Simulation summary

Task: estimate the r²SCAN+rVV10 with HSE06 band edges result for the Ga₂AsP (112) [P4̄m2] [zincblende (110)]/Bi₂SiO₅ (110) [Cmc2₁] heterointerface.
Answer: ΔEv (Ga₂AsP relative to Bi₂SiO₅) 2.39 eV and ΔEc (Ga₂AsP relative to Bi₂SiO₅) 0.415 eV

Task: estimate the r²SCAN+rVV10 result for a bilayer of Pt₂TlSe₃.
Answer: interlayer separation energy 0.471 J/m^2, shear stiffness per unit area 36.1 GPa/nm and vertical separation Δz from the lower layer's top atom to the upper layer's bottom atom 1.73 Å

Task: estimate the r²SCAN+rVV10 result for CdS (110) [F4̄3m] on a Cu₂O (110) [Pn3̄m] substrate.
Answer: minimum atom–atom distance between film and substrate 2.14 Å

Task: estimate the DFT-r2SCAN result for Ta₆C₅ (P3₁12).
Answer: mean atomic volume 12.0 Å^3/atom

Q: What does DFT-r2SCAN give for La/GaP (110)?
A: The specific interface energy γi is -3.41 J/m^2.

Q: What does r²SCAN+rVV10 with HSE06 band edges give for the InP (110) [F4̄3m]/MoSe₂ (0001) [P6₃/mmc] heterointerface?
A: The ΔEv (InP relative to MoSe₂) is -0.121 eV and the ΔEc (InP relative to MoSe₂) is -0.141 eV.

Q: What does DFT-r2SCAN give for hexagonal strontium nickelate (P6₃/mmc)?
A: The magnetic moment is 0.00 Bohr magnetons per atom.

Q: What does r²SCAN+rVV10 give for Fm-3m KF(100) on Fm-3m CsF(100)?
A: The work of interfacial separation is 0.213 J/m^2, the minimum atom–atom distance between film and substrate is 2.73 Å and the dipole potential step across the interface is 0.516 eV.

Q: What does r²SCAN+rVV10 give for SrTiN₂ (001) [P4/nmm] on a CaTiO₃ (010) [Pnma] substrate?
A: The work of interfacial separation is 2.96 J/m^2, the minimum atom–atom distance between film and substrate is 2.09 Å and the dipole potential step across the interface is -3.02 eV.

Q: What does r²SCAN+rVV10 with HSE06 band edges give for Pm-3m Ca3PN(100) on I4/mmm Ca4P2O(001), fit 2?
A: The ΔEv (Ca₃PN relative to Ca₄P₂O) is 1.60 eV and the ΔEc (Ca₃PN relative to Ca₄P₂O) is 1.18 eV.

Q: What does r²SCAN+rVV10 give for Ti (0001) [P6₃/mmc] on a 4H SiC (101̄0) substrate?
A: The minimum atom–atom distance between film and substrate is 2.19 Å and the dipole potential step across the interface is 0.0518 eV.

Task: estimate the r²SCAN+rVV10 result for CrN (100) [Fm3̄m] on a CaGa₄O₇ (100) [C2/c] substrate.
Answer: work of interfacial separation 2.27 J/m^2, minimum atom–atom distance between film and substrate 1.97 Å and dipole potential step across the interface -1.34 eV

Task: estimate the HSE06 with spin-orbit coupling where it matters, over all directions result for Hg₄InGa₇O₁₆ (R3̄m) (carriers: electrons).
Answer: CBM effective mass 0.21 mₑ

Q: What does r²SCAN+rVV10 give for P-3m1 MgI2(01-11) on Fddd Sc2Se3(001)?
A: The work of interfacial separation is 0.336 J/m^2, the minimum atom–atom distance between film and substrate is 2.58 Å and the dipole potential step across the interface is -0.374 eV.

Q: What does r²SCAN+rVV10 give for Pm-3m LaSn3(100) on Fm-3m NaF(100)?
A: The minimum atom–atom distance between film and substrate is 2.69 Å and the dipole potential step across the interface is 1.90 eV.

Q: What does r²SCAN+rVV10 give for HfC (100) [Fm3̄m] on a ScPt₃ (100) [Pm3̄m] substrate?
A: The work of interfacial separation is 3.11 J/m^2, the minimum atom–atom distance between film and substrate is 2.14 Å and the Φ(HfC) − Φ(ScPt₃) is -1.16 eV.

Q: What does r²SCAN+rVV10 give for MgF₂ (110) [P4₂/mnm] on a 4H SiC (101̄0) substrate?
A: The work of interfacial separation is 0.712 J/m^2, the minimum atom–atom distance between film and substrate is 1.72 Å and the dipole potential step across the interface is -0.757 eV.

Task: estimate the r²SCAN+rVV10 result for RuAl(110) on MoC(10−11) (tungsten carbide structure).
Answer: work of separation (WoS) 4.10 J/m^2, work of adhesion Wad (at most 2γ_metal) 4.10 J/m^2, wetting angle 58.8 deg and interfacial distance 2.11 Å

Task: estimate the r²SCAN+rVV10 result for ScSb (100) [Fm3̄m] on an InGaO₃ (112̄0) [P6₃/mmc] substrate (remark: this method failed a lab check: work of separation).
Answer: work of interfacial separation 2.05 J/m^2

Task: estimate the r²SCAN+rVV10 result for NdCd (111) [Pm3̄m] on a ZnF₂ (101) [P4₂/mnm] substrate, coincidence cell 2.
Answer: minimum atom–atom distance between film and substrate 2.25 Å and dipole potential step across the interface -1.80 eV

Task: estimate the r²SCAN+rVV10 with HSE06 band edges result for WSe2 on ZrSe2 (remark: this method failed a lab check: barrier for holes).
Answer: ΔEv (ZrSe₂ relative to WSe₂) -0.705 eV

Task: estimate the r²SCAN+rVV10 result for LaOF (101) [P4/nmm] on a CdS (101̄0) [P6₃mc] substrate.
Answer: work of interfacial separation 0.923 J/m^2, minimum atom–atom distance between film and substrate 2.23 Å and dipole potential step across the interface -1.23 eV

Task: estimate the DFT-r2SCAN result for amorphous SiO₂/HfO₂ with a mixed-oxide dipole layer (75% W, 25% Al) (remark: a learned potential made the glass).
Answer: additional thickness 3.80 Å and ΔE per cation vs. crystalline oxide 0.223 eV

Task: estimate the r²SCAN+rVV10 with HSE06 band edges result for Fm-3m Pt(111) on Pnna SnWO4(010) (remark: this method failed a lab check: a barrier's change between two metals on one substrate).
Answer: n-type Schottky barrier height 0.792 eV and p-type Schottky barrier height 0.986 eV